First-principles data

gas-phase dissociation AlMe3(AsH3) → AlMe3 + AsH3; PBE0-D3(BJ)//ωB97X-D3(BJ) (remark: not checked against measurements); bond strength (BDE, 0 K) 0.38 eV
the gas-phase dissociation CoCl2(C2H4) → CoCl(C2H4) + Cl; CCSD(T)//ωB97X-D3(BJ) (remark: not checked against measurements); bond strength (BDE, 0 K) 2.96 eV
gas-phase dissociation Sn(NMe2)3 → Sn(NMe2)2 + NMe2; ωB97M-V//ωB97X-D3(BJ) (remark: not checked against measurements); bond strength (BDE, 0 K) 0.78 eV
Sc(OH)(g) dissociating to Sc(g) and OH(g); r2SCAN-D4//ωB97X-D3(BJ) (remark: not checked against measurements); bond strength (BDE, 0 K) 5.13 eV
gas-phase dissociation GaH(NMe2) → Ga(NMe2) + H; CCSD(T)//ωB97X-D3(BJ) (remark: not checked against measurements); bond strength (BDE, 0 K) 1.31 eV
reaction TeCl(g) → Te(g) + Cl(g); CCSD(T)//ωB97X-D3(BJ) (remark: not checked against measurements); bond strength (BDE, 0 K) 2.56 eV
the gas-phase dissociation Si(iPr)Cl3 → SiCl3 + iPr; B2GP-PLYP-D3(BJ)//ωB97X-D3(BJ) (remark: not checked against measurements); bond strength (BDE, 0 K) 3.69 eV
reaction TaO2H(g) → Ta(O)H(g) + O(g); PBE0-D3(BJ)//ωB97X-D3(BJ) (remark: not checked against measurements; a ground state's spin is unsure); bond strength (BDE, 0 K) 7.03 eV
reaction ScCl2(g) → ScCl(g) + Cl(g); PBE0-D3(BJ)//ωB97X-D3(BJ) (remark: not checked against measurements; a ground state's spin is unsure); bond strength (BDE, 0 K) 4.97 eV
the gas-phase dissociation SbFBr2 → SbBr2 + F; B2GP-PLYP-D3(BJ)//ωB97X-D3(BJ) (remark: not checked against measurements); bond strength (BDE, 0 K) 4.50 eV
the gas-phase dissociation ReO3Cl → ReO3 + Cl; r2SCAN-D4//ωB97X-D3(BJ) (remark: not checked against measurements); bond strength (BDE, 0 K) 4.39 eV
gas-phase dissociation AsH2(OSiMe3) → AsH(OSiMe3) + H; r2SCAN-D4//ωB97X-D3(BJ) (remark: not checked against measurements); bond strength (BDE, 0 K) 2.83 eV
gas-phase dissociation TiCp2Me → TiCpMe + Cp; ωB97M-V//ωB97X-D3(BJ) (remark: not checked against measurements); bond strength (BDE, 0 K) 3.90 eV
the gas-phase dissociation ZnMe(hmds) → Zn(hmds) + CH3, hmds: bis(trimethylsilyl)amido; ωB97M-V//ωB97X-D3(BJ) (remark: not checked against measurements); bond strength (BDE, 0 K) 3.31 eV
gas-phase dissociation SiF3(OEt) → SiF3 + OEt; PBE0-D3(BJ)//ωB97X-D3(BJ) (remark: not checked against measurements; a structure keeps a stray imaginary mode); bond strength (BDE, 0 K) 5.08 eV
the gas-phase dissociation GaMe2(acac) → GaMe(acac) + CH3, acac: acetylacetonato; PBE0-D3(BJ)//ωB97X-D3(BJ) (remark: not checked against measurements); bond strength (BDE, 0 K) 3.27 eV
gas-phase dissociation (CH2SiCl2)2 → C2H3Cl4Si2 (SMILES Cl[Si]1(Cl)[CH][Si](Cl)(Cl)C1) + H, parent molecule: 1,1,3,3-tetrachloro-1,3-disilacyclobutane; ωB97M-V//ωB97X-D3(BJ) (remark: not checked against measurements); bond strength (BDE, 0 K) 4.24 eV
the gas-phase dissociation MoCl4(OEt) → MoCl4 + OEt; B2GP-PLYP-D3(BJ)//ωB97X-D3(BJ) (remark: not checked against measurements; a structure keeps a stray imaginary mode); bond strength (BDE, 0 K) 2.56 eV
reaction CH2FCHF2(g) → CHF2CH2(g) + F(g), parent molecule: 1,1,2-trifluoroethane; B2GP-PLYP-D3(BJ)//ωB97X-D3(BJ) (remark: not checked against measurements); bond strength (BDE, 0 K) 4.65 eV
the gas-phase dissociation TiCp(OH)3 → TiCp(OH)2 + OH; PBE0-D3(BJ)//ωB97X-D3(BJ) (remark: not checked against measurements); bond strength (BDE, 0 K) 3.86 eV
gas-phase dissociation In(CH2tBu)Cl2 → InCl2 + CH2tBu; PBE0-D3(BJ)//ωB97X-D3(BJ) (remark: not checked against measurements); bond strength (BDE, 0 K) 2.54 eV
the gas-phase dissociation GeMe2(CF3) → GeMe(CF3) + CH3; B2GP-PLYP-D3(BJ)//ωB97X-D3(BJ) (remark: not checked against measurements); bond strength (BDE, 0 K) 2.04 eV
F atom loss from gas-phase CF3CH=CHCF3 to form CF3CHCHCF2, parent molecule: (E)-1,1,1,4,4,4-hexafluoro-2-butene; CCSD(T)//ωB97X-D3(BJ) (remark: not checked against measurements); bond strength (BDE, 0 K) 4.88 eV
gas-phase dissociation NEt → CH3CHN + H, parent molecule: ethylnitrene; PBE0-D3(BJ)//ωB97X-D3(BJ) (remark: not checked against measurements); bond strength (BDE, 0 K) 1.32 eV